DFT results

formula  case  functional  formation enthalpy [eV]
CdI2-type magnesium dichloride  neutral vacant Cl site, 27-atom cell, Mg-rich  PBE+D3(BJ)  1.65